At the r2SCAN level, SiO2/Si(110):Cl_i, graded interface (1.59×10¹⁴ cm⁻²) (remark: a lone dopant may differ; an idealized interface; this method failed its lab check) shows an E(impurity at interface) − E(impurity in bulk Si) of -2.90 eV and a ΔV_dopant (electron energy, SiO2 − Si) of 0.24 eV.

At the HSE06 level, O in place of As at the interface of Au(001) on GaAs(001) (1.56×10¹⁴ per cm²) (remark: an idealized interface; the same calculation in r2SCAN failed its lab check on Si and Ge) shows a segregation energy from bulk GaAs of -1.12 eV.

According to HSE06, substitutional Sn on the Si site at the C49-TiSi2(131)/Si(111) interface (1.3×10¹⁴ cm⁻²) (remark: a nearly equal site gives another shift; an idealized interface; the same calculation in r2SCAN failed its lab check) has an E(impurity at interface) − E(impurity in bulk Si) of -0.36 eV, an energy change on moving the dopant from bulk C49-TiSi2 to the interface of -1.10 eV, a ΔE_partition (Si → C49-TiSi2) of 0.74 eV and a dopant-induced shift of the electron Schottky barrier of -0.21 eV.

According to r2SCAN, H_i at the NiGe(010)/Ge(001) interface (0.78×10¹⁴ cm⁻²) (remark: another sort of site lies lower; an idealized interface; this method failed its lab check) has an E(impurity at interface) − E(impurity in bulk Ge) of -1.24 eV and a segregation energy from bulk NiGe of -0.48 eV.

According to r2SCAN, an interfacial Bi_Ge or Bi_Si defect in the Si0.5Ge0.5/Si(111) heterostructure (1.95×10¹⁴ cm⁻²) (remark: the alloy is an ordered stand-in) has an E(impurity at interface) − E(impurity in bulk Si) of 0.00 eV, a segregation energy from bulk Si0.5Ge0.5 of -0.06 eV and a ΔE for impurity transfer (bulk Si → bulk Si0.5Ge0.5) of 0.06 eV.

According to r2SCAN, an interstitial O atom at the Si0.5Ge0.5-on-Si(111) interface (1.95×10¹⁴ cm⁻²) (remark: the alloy is an ordered stand-in) has an E(impurity at interface) − E(impurity in bulk Si) of -0.29 eV, a segregation energy from bulk Si0.5Ge0.5 of 0.02 eV, a ΔE for impurity transfer (bulk Si → bulk Si0.5Ge0.5) of -0.31 eV and a change in the band offsets of Si0.5Ge0.5 relative to Si of -0.02 eV.

At the r2SCAN level, Sb incorporated on Ge or Si sites at the SiO2/Si0.5Ge0.5(001) heterojunction interface (0.81×10¹⁴ cm⁻²) (remark: a nearly equal site gives another shift; an idealized interface; this method failed its lab check) shows a segregation energy from bulk Si0.5Ge0.5 of 0.11 eV.

According to r2SCAN, Mo in place of Ti at the interface of C49-TiSi2(010) on Si(001) (0.84×10¹⁴ per cm²) (remark: the contact is strongly strained; an idealized interface; this method failed its lab check) has an energy change on moving the dopant from bulk C49-TiSi2 to the interface of -0.84 eV.

At the r2SCAN level, Ti-for-W substitution at the WSi2/Si interface, WSi2(110) ∥ Si(001) (1.12×10¹⁴ cm⁻²) (remark: another sort of site lies lower; an idealized interface; this method failed its lab check) shows a segregation energy from bulk WSi2 of -0.12 eV and a dopant-induced shift of the electron Schottky barrier of -0.01 eV.

At the r2SCAN level, an interfacial In_Ge or In_Si defect in the Si0.5Ge0.5/Si(110) heterostructure (1.19×10¹⁴ cm⁻²) (remark: the alloy is an ordered stand-in) shows an E(impurity at interface) − E(impurity in bulk Si) of -0.21 eV, a segregation energy from bulk Si0.5Ge0.5 of 0.03 eV and a ΔE for impurity transfer (bulk Si → bulk Si0.5Ge0.5) of -0.24 eV.

At the HSE06 level, an interstitial Cu atom at the GaAs-on-Ge(001) interface (1.55×10¹⁴ cm⁻²) (remark: another sort of site lies lower) shows an E(impurity at interface) − E(impurity in bulk Ge) of -0.09 eV, a segregation energy from bulk GaAs of -0.33 eV and a ΔE for impurity transfer (bulk Ge → bulk GaAs) of 0.24 eV.

At the r2SCAN level, hydrogen in an interstitial site at the 4H-SiC(000-1)/TiC(111) interface (3.05×10¹⁴ cm⁻²) (remark: the reference site may not be converged; a lone dopant may differ; an idealized interface; this method failed its lab check on Si and Ge) shows an E_interface − E_bulk(4H-SiC) of the dopant of -1.89 eV, a segregation energy from bulk TiC of 0.16 eV and an energy of transferring the impurity from bulk 4H-SiC into bulk TiC of -2.05 eV.

At the HSE06 level, S incorporated on As or P sites at the In0.5Al0.5As/InP(001) heterojunction interface (1.43×10¹⁴ cm⁻²) shows a segregation energy from bulk InP of 0.00 eV, a segregation energy from bulk In0.5Al0.5As of -0.06 eV and a ΔE for solute transfer (bulk InP → bulk In0.5Al0.5As) of 0.06 eV.

According to HSE06, thallium occupying the germanium site at the interface of GaAs grown on (001)-oriented germanium (1.55×10¹⁴ cm⁻²) has an E(impurity at interface) − E(impurity in bulk Ge) of -0.62 eV.

At the HSE06 level, B_Si at the PdSi(001)/Si(111) interface (1.3×10¹⁴ cm⁻²) (remark: an idealized interface; the same calculation in r2SCAN failed its lab check) shows an E(impurity at interface) − E(impurity in bulk Si) of -0.65 eV, a segregation energy from bulk PdSi of -1.21 eV, a ΔE for impurity transfer (bulk Si → bulk PdSi) of 0.56 eV and a dopant-induced shift of the electron Schottky barrier of 0.33 eV.

At the r2SCAN level, NiSi0.5Ge0.5(10-1)/Si0.5Ge0.5(111) interface with interstitial Cl (0.94×10¹⁴ cm⁻²) (remark: an idealized interface; this method failed its lab check) shows a segregation energy from bulk Si0.5Ge0.5 of -2.18 eV and a segregation energy from bulk NiSi0.5Ge0.5 of -3.86 eV.

According to HSE06, B in place of Al or Ga at the interface of Al0.25Ga0.75As on GaAs(001) (1.56×10¹⁴ per cm²) has a segregation energy from bulk GaAs of -0.02 eV, a segregation energy from bulk Al0.25Ga0.75As of 0.00 eV, a ΔE for solute transfer (bulk GaAs → bulk Al0.25Ga0.75As) of -0.02 eV and a change in the band offsets of Al0.25Ga0.75As relative to GaAs of 0.00 eV.

According to r2SCAN, aluminum substitution for indium at the TiN(001)/InP(001) interface (0.72×10¹⁴ cm⁻²) (remark: an idealized interface; this method failed its lab check on Si and Ge) has a segregation energy from bulk InP of -0.21 eV.

At the HSE06 level, Ga incorporated on Al or In sites at the In0.5Al0.5As/InP(001) heterojunction interface (1.43×10¹⁴ cm⁻²) shows a segregation energy from bulk InP of -0.03 eV, a segregation energy from bulk In0.5Al0.5As of -0.05 eV, a ΔE for solute transfer (bulk InP → bulk In0.5Al0.5As) of 0.03 eV and a change in the band offsets of In0.5Al0.5As relative to InP of 0.00 eV.

At the r2SCAN level, tin replacing silicon at the interface between type-B CoSi2(111) and Si(111) (1.95×10¹⁴ cm⁻²) (remark: the contact is strongly strained; an idealized interface; this method failed its lab check) shows an E(impurity at interface) − E(impurity in bulk Si) of -0.31 eV, a segregation energy from bulk CoSi2 of -1.07 eV and a ΔE for impurity transfer (bulk Si → bulk CoSi2) of 0.77 eV.

At the r2SCAN level, Mg incorporated on Ga or In sites at the In0.25Ga0.75As/GaAs(001) heterojunction interface (1.56×10¹⁴ cm⁻²) shows a segregation energy from bulk GaAs of -0.25 eV, a segregation energy from bulk In0.25Ga0.75As of 0.06 eV and a ΔE for solute transfer (bulk GaAs → bulk In0.25Ga0.75As) of -0.30 eV.

According to HSE06, In0.5Al0.5As on (001) In0.5Ga0.5As with S substitution for As at the interface (1.44×10¹⁴ cm⁻²) has a segregation energy from bulk In0.5Ga0.5As of 0.02 eV, a segregation energy from bulk In0.5Al0.5As of -0.04 eV and a ΔE for solute transfer (bulk In0.5Ga0.5As → bulk In0.5Al0.5As) of 0.06 eV.

At the HSE06 level, aluminum substituted for germanium or silicon at the interface of Ge grown on Si(110) (1.59×10¹⁴ cm⁻²) shows an E(impurity at interface) − E(impurity in bulk Si) of -0.59 eV, an E(impurity at interface) − E(impurity in bulk Ge) of 0.07 eV and a partition energy ΔE_part (in Ge relative to in Si) of -0.66 eV.

At the r2SCAN level, substitutional La on the Ni site at the NiSi2(001)/Si(001) interface (1.69×10¹⁴ cm⁻²) (remark: another sort of site lies lower; a lone dopant may differ; an idealized interface; this method failed its lab check) shows a segregation energy from bulk NiSi2 of -3.32 eV.